Simulation summary

Task: estimate the r2SCAN+rVV10 result for one niobium adatom on free-standing graphene bearing a Stone-Wales defect (remark: this method missed its lab check).
Answer: maximum binding energy over all sites, relative to the free atom (positive = bound) 3.17 eV, saddle-point energy for passing through, measured from the free-atom limit 0.48 eV, most favorable site energy measured from bulk niobium 3.59 eV, transition-state energy for passing through the sheet, relative to bulk Nb 7.24 eV, energy at the most stable site relative to an adatom on the pristine sheet -1.93 eV and relative energy of the pass-through transition state (zero: adatom on pristine sheet) 1.72 eV

Task: estimate the r2SCAN result for an O atom (bonded to 3 In and 1 Ga; 3.91 Å from the defect) at an O vacancy (charge +2; the missing O was bonded to 2 In and 1 Ga; nearest metals Ga at 2.1 Å, In at 2.5 Å, In at 2.5 Å, Ga at 2.6 Å and Ga at 3.3 Å) in amorphous-phase InGaZnO4 (remark: such values missed their lab check; a learned potential made the glass).
Answer: ¹⁷O quadrupole coupling C_Q (eQV_zz/h) -1.47 MHz and asymmetry parameter η of the electric field gradient tensor 0.53

Q: What does PBE0-D3(BJ)//ωB97X-D3(BJ) give for gaseous GaCl2(dmp) (name: dichloro(3-dimethylaminopropyl)gallium) (remark: not checked against measurements)?
A: The vertical ionization potential is 9.21 eV, the adiabatic IP is 8.38 eV, the EA (adiabatic, to the rearranged anion) is 0.16 eV and the anion vertical detachment energy (after anion rearrangement) is 2.32 eV.

Task: estimate the r2SCAN ΔSCF on r2SCAN+rVV10 geometries result for a C atom (bonded to 3 H and N; C-N 1.50 Å) of intact adsorbed Hf(NEtMe)4 on dehydrated a-SiO2 (strained, exposed Si sites, 1.4 free OH nm⁻²) (coverage 0.69 per nm²) (remark: not checked against measurements; one small patch, and a learned potential made the glass; the surface is metastable, as it has a lower form; at best metastable, as a reacted form is lower).
Answer: C 1s binding energy shift vs. C bound to 3 H and N in gaseous TEMAH 0.70 eV, C 1s core-level shift in the initial-state approximation, referenced to C bonded to 3 H and one N in the free Hf(NEtMe)4 molecule 1.40 eV and final-state term ΔE_final of the C 1s binding-energy shift from C with 3 H and one N as nearest neighbours in Hf(NEtMe)4 vapour -0.70 eV

Task: estimate the transition-state theory on r2SCAN+rVV10 result for the reaction Ru(tmm)(CO)3 → C7H5O3Ru* + H* (by C-H scission; Ru(tmm)(CO)3 = tricarbonyl(trimethylenemethane)ruthenium) at a full inhibitor layer of trimethoxy(propyl)silane (bound by Si(nPr)(OMe)3 → SiC5H13O2* + CH2O* + ½ H2; 2.0 per nm²) on bare (110) face of tungsten (1.48 nm² cell, gas at 10 Pa) (remark: not checked against measurements; an unconfirmed saddle; assumes that the H is carried off; the inhibitors move aside, over an unknown barrier; with estimated vibrations).
Answer: log10 of the site-normalized net reaction rate in s⁻¹ at 150 °C, with competing channels neglected -16.2, log10 of the site-normalized net reaction rate in s⁻¹ at 250 °C, with competing channels neglected -13.8 and log10 of the site-normalized net reaction rate in s⁻¹ at 350 °C, with competing channels neglected -12.0

Q: What does transition-state theory on r2SCAN+rVV10 give for the reaction O-H* + MoO2Cl2 → O-MoO2Cl* + HCl at a full inhibitor layer of (dimethylamino)trimethylsilane (bound by SiMe3(NMe2) + H* → SiC3H9* + C2H7N; 2.7 per nm²), less one molecule per cell, on W native oxide, modeled as a-WO3 with 4.1 OH/nm² (1.46 nm² cell, gas at 10 Pa) (remark: not checked against measurements; one patch of a glass that a learned potential made; with estimated vibrations)?
A: The Arrhenius activation energy of the reaction from the adsorbed state at 400 °C is 1.34 eV, the log10 of the frequency factor for reaction of the adsorbed molecule in s⁻¹ at 400 °C is 13.2, the log10 of the rate constant from the adsorbed state in s⁻¹ at 400 °C is 3.2, the log k_b (base 10, backward reaction, s⁻¹) at 400 °C is 10.4 and the decadic logarithm of the reaction probability per incident molecule at 400 °C is -9.3.

Q: What does PBEsol give for an Al_Ni center in cubic nickel disilicide (NiSi2) in Fm-3m, No. 225 (remark: not checked against measurements)?
A: The ΔE_f at a hydrostatic volume change ΔV/V_0 = -1.5% is 190 meV, the ΔE_f at a hydrostatic volume change ΔV/V_0 = +1.5% is -187 meV, the formation energy shift under -2% in-plane biaxial strain on (001) is 259 meV, the formation energy shift under +2% in-plane biaxial strain on (001) is 16 meV, the strain-induced shift in formation energy, uniaxial stress along [100], ε = -1% is 38 meV and the strain-induced shift in formation energy, uniaxial stress along [100], ε = +1% is -6 meV.

Task: estimate the rev-vdW-DF2 result for anti-aligned bilayer SnSe2 under interlayer sliding (initial stacking AbC AcB, final stacking AbC BaC) (under a vertical pressure of 8 GPa, sites lettered from the bottom, anions in capitals) (remark: not checked against measurements; sensitive to the choice of valence shells).
Answer: shear DW energy (FK model) 1.517 eV/nm, E_DW (tensile wall, FK model) 2.457 eV/nm and tensile domain wall width (Frenkel-Kontorova model) 2.48 nm

Task: estimate the LDA result for ZrO2 in the tetragonal P42/nmc structure with Gd replacing 6.25% of the cations, charge-balanced by vacancies on 1.56% of the O sites (clamped to the polar phase's (111) plane at -3% biaxial strain, in its own lowest orientation, one quasi-random Zr30Gd2O63 cell) (remark: the same calculation in r2SCAN+rVV10 missed its lab check).
Answer: ⟨ε^S⟩, static relative permittivity 29.5, static permittivity normal to the film at fixed strain, with its fourfold axis at about 55° to the film's normal 31.5, minimum principal value of the static relative permittivity tensor at fixed strain 21.4, intermediate principal low-frequency dielectric constant at constant strain, ionic plus electronic 32.4 and ε_max^S (static, largest principal value) 34.7

Q: What does r2SCAN on r2SCAN+rVV10 geometries give for a surface Hf atom (bonded to 6 O, and to Co of the adsorbate; 1.6 Å below the adsorbate-free surface's top heavy atom) beside intact adsorbed CoCp(CO)2 on hydroxylated monoclinic HfO2(-111), with 2.3 terminal OH and 2.3 bridging OH per nm² (coverage 0.76 per nm²) (remark: a bond of the surface opens; less sure, as electrons probably drifted into a level that the hole pulls down)?
A: The final-state partial charge on Hf from Bader analysis, including the charge of the core hole is 2.60 e.

Q: What does r2SCAN on r2SCAN+rVV10 geometries give for a free-standing Hf0.5Zr0.5O2 slab (parent phase: polar orthorhombic Pca21, orientation: (100), cation layers: 8) (polar axis c, Hf and Zr in alternate planes, with 2 H2O taken up on each face per 26 Å² cell) (remark: not checked against measurements)?
A: The ΔE vs. bulk m-phase (P21/c) and free H2O at 0 K is 31.6 meV per cation and the bulk energy of the parent phase with respect to monoclinic P21/c bulk is 54.6 meV per cation.

Q: What does ωB97M-V/SMD//B3LYP-D4 give for the aqueous oxidation of the Ge-H bond of GeH3-H by peracetic acid (3 further explicit waters, etchant at 1 mol/L, one-step oxidation) (remark: this method missed its lab check; probably too high, as this functional overestimates saddles with a long O-O bond)?
A: The relative free energy of the TS (Ge-H and O-O cleavage with Ge-O and H-O formation, separated reactants = 0, 25 °C) is 136.0 kJ mol⁻¹.